First-principles data

We ran RPBE//rev-vdW-DF2 on HBr adsorbed on Si-terminated ZrSi2(021) (axes c < a < b) (remark: the same calculation in rev-vdW-DF2 missed its lab check; some starts fell apart, so it may be short-lived) and found that its adsorption energy E_ads (negative = bound) is 0.12 eV.

We ran HSE06-D3//r²SCAN+rVV10 on SiH2Cl2 adsorbed on fluorinated monoclinic ZrO2(-111), with 18.0 F per nm² (coverage 0.75 per nm², intact) (remark: not checked against measurements; the surface is metastable, as it has a lower form) and found that its adsorption energy (negative if bound) is -0.55 eV.

We ran RPBE-D3//r²SCAN+rVV10 on CCl4/α-cristobalite SiO2(101), single-silanol density 4.9 nm⁻² (coverage 0.61 × 10¹⁴ cm⁻², molecular state) (remark: the same calculation in r2SCAN+rVV10 missed its lab check) and found that its adsorption energy (negative if bound) is -0.33 eV.

We ran rev-vdW-DF2 on W(110) with adsorbed CH3Cl (remark: this method missed its lab check) and found that its adsorption energy E_ads (negative = bound) is -0.66 eV and its formation energy referenced to gas-phase CH4, HCl and H2 is 0.19 eV.

We ran optB88-vdW//rev-vdW-DF2 on F adatom on Ir(111) precovered with 7.8 O atoms per nm² (in-plane cell area 1.03 nm²) (remark: the same calculation in rev-vdW-DF2 missed its lab check on clean surfaces) and found that its adsorption energy E_ads (negative = bound) is -3.24 eV and its change in adsorption energy relative to the clean surface (positive = weaker binding) is 0.37 eV.

We ran rev-vdW-DF2//r²SCAN+rVV10 on SiF4 on an amorphous Al2O3 film surface with [OH] = 7.2 nm⁻² (coverage 0.90 × 10¹⁴ cm⁻², molecular state) (remark: not checked against measurements; one small patch, and a learned potential made the glass; the surface is metastable, as it has a lower form; a bond of the surface opens) and found that its adsorption energy (negative if bound) is -0.88 eV.

We ran RPBE//rev-vdW-DF2 on Cu(hfac)2 adsorbed on Al-terminated θ-CuAl2(001) precovered with 15.9 Al per nm² (1.83 nm² cell, hfac: hexafluoroacetylacetonate) (remark: the same calculation in rev-vdW-DF2 missed its lab check on clean surfaces; it may split as it lands) and found that its adsorption energy E_ads (negative = bound) is -2.34 eV.

When Hf(OtBu)4 adsorbed on β-Si3N4(0001) with 6.0 F and 6.0 NH per nm² (coverage 0.67 × 10¹⁴ cm⁻², molecular state) is calculated with RPBE-D3//r²SCAN+rVV10 (remark: not checked against measurements), the adsorption energy (negative if bound) is -0.83 eV.

When TiCl4 adsorbate on the clean (111) surface of platinum (coverage 0.94 × 10¹⁴ cm⁻², molecular state) is calculated with r²SCAN+rVV10 (remark: this method missed its lab check; the program warned about an electronic state), the adsorption energy (negative if bound) is -1.90 eV.

When clean Si0.5Ge0.5(100)-p(2×2) with buckled dimers and adsorbed AlCl3 (coverage 0.82 × 10¹⁴ cm⁻², molecular state) is calculated with rev-vdW-DF2//r²SCAN+rVV10 (remark: the same calculation in r2SCAN+rVV10 missed its lab check; one random arrangement of the alloy; counts from the monomer, though the vapour can be largely dimers), the adsorption energy (negative if bound) is -1.79 eV.

We ran r²SCAN+rVV10 on HfBr4 on clean Cu2O(111) (coverage 0.81 × 10¹⁴ cm⁻², molecular state) (remark: not checked against measurements; partly dissociated, with a bond stretched by over 18%; the gap nearly closes, so it's sensitive to the cell and method; the surface is metastable, as it has a lower form; a bond of the surface opens) and found that its adsorption energy (negative if bound) is -4.45 eV.

We ran r²SCAN+rVV10 on CoCp2 adsorbed on bare Rh(111) (coverage 1.01 per nm², intact) (remark: this method missed its lab check; the clean slab may have lower forms) and found that its adsorption energy (negative if bound) is -2.06 eV.

When CF2 adsorbed on Si(100)-(2×1), with one Cl on each dimer atom (coverage 0.85 per nm², intact) is calculated with rev-vdW-DF2//r²SCAN+rVV10 (remark: not checked against measurements; at best metastable, as a reacted form is lower in r2SCAN+rVV10), the adsorption energy (negative if bound) is -0.11 eV.

When NH2 on Ge(100)-(2×1) bearing an OH–H pair on every dimer in the same-side (non-alternating) arrangement along the row (coverage 0.78 × 10¹⁴ cm⁻², molecular state) is calculated with r²SCAN+rVV10 (remark: not checked against measurements; at best metastable, as a reacted form is lower in r2SCAN+rVV10; a bond of the surface opens), the adsorption energy (negative if bound) is -1.60 eV.

We ran HSE06-D3//r²SCAN+rVV10 on MeOH adsorbed on hydroxylated monoclinic HfO2(-111), with 2.3 terminal OH, 2.3 bridging OH and 2.3 H2O per nm² (coverage 0.76 × 10¹⁴ cm⁻², molecular state) (remark: not checked against measurements) and found that its adsorption energy (negative if bound) is -1.12 eV.

We ran RPBE-D3//r²SCAN+rVV10 on NF3 on pristine rutile-type TiO2(110) (coverage 0.87 × 10¹⁴ cm⁻², molecular state) (remark: not checked against measurements; depends on the slab's thickness) and found that its adsorption energy (negative if bound) is -0.19 eV.

We ran rev-vdW-DF2 on Ni(CH2CHCH2)2 on δ-Ni2Si(100), Ni-terminated, in the b < a < c axis setting (remark: this method missed its lab check) and found that its adsorption energy E_ads (negative = bound) is -2.87 eV and its ΔEf (vs. Ni(s), CH4(g), H2(g)) is 4.45 eV.

When HBr* on the N-terminated ε-TaN(10-11) surface is calculated with optB88-vdW//rev-vdW-DF2 (remark: the same calculation in rev-vdW-DF2 missed its lab check), the adsorption energy E_ads (negative = bound) is -0.88 eV.

We ran r²SCAN+rVV10 on BuNH2 adsorbed on bare α-MoO3(010) (coverage 0.77 × 10¹⁴ cm⁻², molecular state) and found that its adsorption energy (negative if bound) is -0.65 eV.

We ran vdW-DF2 on HfBr4 on Co(0001)-(1×1)-H with H in fcc hollow sites (coverage 1.19 × 10¹⁴ cm⁻², molecular state) (remark: not checked against measurements) and found that its adsorption energy (negative if bound) is -0.48 eV.

When Cu(111) with adsorbed CuI is calculated with optB88-vdW//rev-vdW-DF2 (remark: the same calculation in rev-vdW-DF2 missed its lab check), the adsorption energy E_ads (negative = bound) is -2.61 eV and the ΔEf (vs. Cu(s), HI(g), H2(g)) is -1.02 eV.

We ran rev-vdW-DF2 on BCl3 adsorbed on bare Mo(110) (coverage 0.89 per nm², intact) (remark: the same calculation in r2SCAN+rVV10 missed its lab check; at best metastable, as a reacted form is lower in r2SCAN+rVV10) and found that its adsorption energy (negative if bound) is -2.15 eV.

We ran r²SCAN+rVV10 on (2,4-dimethylpentadienyl)(ethylcyclopentadienyl)ruthenium adsorbed on Ru(0001), with a full layer of H in fcc hollows (coverage 0.99 × 10¹⁴ cm⁻², molecular state) (remark: not checked against measurements) and found that its adsorption energy (negative if bound) is -0.98 eV.

When SiF3N(CH3)2/CoSi2(111) (Si-terminated) is calculated with r²SCAN+rVV10//rev-vdW-DF2 (remark: the same calculation in rev-vdW-DF2 missed its lab check), the adsorption energy E_ads (negative = bound) is -0.62 eV and the formation energy, gas references CH4, NH3, SiH4, HF and H2 is -3.27 eV.

When SiH3OC(CH3)(CHC(CH3)(O))* on Ni(111) is calculated with RPBE//rev-vdW-DF2 (remark: the same calculation in rev-vdW-DF2 missed its lab check; a lower, chelated state may have been missed; some starts fell apart, so it may be short-lived), the adsorption energy E_ads (negative = bound) is 0.10 eV and the formation energy with CH4(g), H2O(g), SiH4(g) and H2(g) as reference species is 6.31 eV.

We ran rev-vdW-DF2 on SiH2I2/IrSi(011), Si-terminated, axes b < a < c (remark: this method missed its lab check; some starts fell apart, so it may be short-lived) and found that its adsorption energy E_ads (negative = bound) is -0.75 eV and its formation energy referenced to gas-phase HI, SiH4 and H2 is -2.08 eV.

When AlMe2Cl adsorbed on bare zinc-blende ZnS(110) (coverage 0.82 × 10¹⁴ cm⁻², molecular state) is calculated with rev-vdW-DF2//r²SCAN+rVV10 (remark: the same calculation in r2SCAN+rVV10 missed its lab check; counts from the monomer, though the vapour can be largely dimers), the adsorption energy (negative if bound) is -1.37 eV.

When Al(CH3CH(CH2)CH3)Cl2* on Al/Rh-terminated RhAl(110) is calculated with rev-vdW-DF2 (remark: this method missed its lab check), the adsorption energy E_ads (negative = bound) is -2.04 eV and the ΔEf [Al(s), CH4(g), HCl(g), H2(g) reference] is -1.66 eV.

When CH3CH2CH3 adsorbed on Si-terminated Mo3Si(110) is calculated with r²SCAN+rVV10//rev-vdW-DF2 (remark: the same calculation in rev-vdW-DF2 missed its lab check), the adsorption energy E_ads (negative = bound) is -0.39 eV and the formation energy w.r.t. CH4(g) + H2(g) is 1.11 eV.

When BCl3 adsorption on clean Ia-3 Y2O3(111) (coverage 0.52 × 10¹⁴ cm⁻², molecular state) is calculated with rev-vdW-DF2//r²SCAN+rVV10 (remark: not checked against measurements; at best metastable, as a reacted form is lower in r2SCAN+rVV10), the adsorption energy (negative if bound) is -3.13 eV.

When EtOH adsorbed on diamond(100)-(2×1), with one H on each dimer atom (coverage 0.99 × 10¹⁴ cm⁻², molecular state) is calculated with r²SCAN+rVV10 (remark: not checked against measurements), the adsorption energy (negative if bound) is -0.28 eV.

We ran optB88-vdW//rev-vdW-DF2 on Al(C2H5)3 adsorbed on Al-terminated RuAl(100) precovered with 2.5 acac per nm² (1.61 nm² cell, acac: acetylacetonate) (remark: the same calculation in rev-vdW-DF2 missed its lab check on clean surfaces) and found that its adsorption energy E_ads (negative = bound) is -1.35 eV.